Computed values

ScAl3(111) (Pm-3m)/Ba3P2O8(0001) (R-3m) interface / r2SCAN+rVV10 with HSE06 band edges (remark: this method failed a lab check: a barrier's change between two metals on one substrate) / electron Schottky barrier: 2.80 eV / hole Schottky barrier: 4.26 eV
C2 Ni5Ge3(100) on R-3m KDyS2(0001) / r2SCAN+rVV10 with HSE06 band edges (remark: this method failed a lab check: a barrier's change between two metals on one substrate; 4f levels left out) / electron Schottky barrier: 2.88 eV / hole Schottky barrier: 0.28 eV
Au(111) (Fm-3m)/BaAl2O4(0001) (P6_322) interface / r2SCAN+rVV10 with HSE06 band edges (remark: this method failed a lab check: a barrier's change between two metals on one substrate) / electron Schottky barrier: 2.86 eV / hole Schottky barrier: 2.77 eV
YSi2(101) (I4_1/amd)/Li2CeP2(10-11) (P-3m1) interface / r2SCAN+rVV10 with HSE06 band edges (remark: this method failed a lab check: a barrier's change between two metals on one substrate) / electron Schottky barrier: 0.38 eV / hole Schottky barrier: 1.06 eV
Mo in place of Co at the interface of CoSi2(001) on Si0.5Ge0.5(001), 1.62×10¹⁴ per cm² / HSE06 (remark: a lone dopant may differ; an idealized interface; the same calculation in r2SCAN failed its lab check) / n-type Schottky barrier height: 0.71 eV / Schottky barrier height for holes: 0.22 eV
Sn4As3 on top of ZnO(0001) / r2SCAN with HSE06 band edges (remark: this method failed its lab check) / electron Schottky barrier: -0.38 eV / hole Schottky barrier: 2.88 eV
VAu2 on top of GaN(0001) / r2SCAN with HSE06 band edges (remark: this method failed its lab check) / electron Schottky barrier: 0.21 eV / hole Schottky barrier: 2.94 eV
Cu(111)/rock salt-type NaCl(110) / r2SCAN+rVV10 with HSE06 band edges / electron Schottky barrier: 2.78 eV
LaRh(111) (Cmcm)/RuGa2(111) (Fddd) interface / r2SCAN+rVV10 with HSE06 band edges (remark: this method failed a lab check: a barrier's change between two metals on one substrate) / electron Schottky barrier: 0.87 eV / hole Schottky barrier: -0.28 eV
GdSi2 on top of Si(100) / r2SCAN with HSE06 band edges (remark: 4f levels left out) / electron Schottky barrier: 0.43 eV / hole Schottky barrier: 0.69 eV; vs experiment: GdSi2 on Si: Schottky barrier for electrons 0.37 eV (n-type), Schottky barrier for holes 0.71 eV (p-type Si, polycrystalline hexagonal silicide)
Bi on top of GaSb(110) / r2SCAN with HSE06 band edges (remark: this method failed a lab check: a barrier's change between two contacts on one III–V crystal; this method failed a lab check: a barrier's change between two nitrides or other such compounds on Si or Ge) / electron Schottky barrier: 0.49 eV / hole Schottky barrier: 0.05 eV; vs experiment: Bi on GaSb: Schottky barrier for electrons 0.2 eV (300 K, n-type, highest reported value)
Bi(0001)–1L α-In2Se3 (octahedral In down) interface / r2SCAN+rVV10 with HSE06 band edges (remark: this method failed a lab check: a barrier's change between two contacts, against spectra) / electron Schottky barrier: -0.421 eV / hole Schottky barrier: 1.959 eV
PtSn2(111) (Fm-3m)/InGaP2(100) (P-4m2) [zincblende (110)] interface / r2SCAN+rVV10 with HSE06 band edges (remark: this method failed a lab check: a barrier's change between two metals on one substrate) / electron Schottky barrier: 1.10 eV / hole Schottky barrier: 0.68 eV
ErMg(100) (Pm-3m)/MgTi2O5(001) (Cmcm) interface / r2SCAN+rVV10 with HSE06 band edges (remark: this method failed a lab check: a barrier's change between two metals on one substrate; 4f levels left out) / electron Schottky barrier: 0.44 eV / hole Schottky barrier: 4.01 eV
NbN on top of β-Ga2O3(100) / r2SCAN with HSE06 band edges (remark: this method failed its lab check) / electron Schottky barrier: -0.08 eV / hole Schottky barrier: 4.27 eV
Mo(110)/monazite-type LaPO4(010) / r2SCAN+rVV10 with HSE06 band edges / electron Schottky barrier: 2.78 eV